r2SCAN meta-GGA gives the TiTa2W2Mo4(100) surface [C2/m, monoclinic] (19.2 Å thin film) a mean distance to the nearest neighbour of 2.678 Å, a distance between the film's outermost nuclei of 18.18 Å and a shortest distance between two atoms of 2.507 Å. HSE06 hybrid DFT predicts that the Ba2MgS2I2(100) surface [I4/mmm, tetragonal] (9.9 Å thin film) has a mean distance to the nearest neighbour of 2.906 Å, a distance between the film's outermost nuclei of 8.345 Å and a shortest distance between two atoms of 2.424 Å. DFT (PBEsol) gives a (010) thin film of Mg2CuNiGe2 (~12 Å thick ({001} of the parent tetragonal lattice), outermost Mg replaced by Zn) a mean distance to the nearest neighbour of 2.496 Å, a height between the outermost atoms of 9.436 Å and a distance from a replaced site to the nearest atom of the rest of the film of 2.468 Å. r2SCAN meta-GGA gives the La4GeSb(100) surface [P2_1/m, monoclinic] (12.2 Å thin film) a mean distance to the nearest neighbour of 3.135 Å, a distance between the film's outermost nuclei of 11.98 Å and a shortest distance between two atoms of 2.979 Å.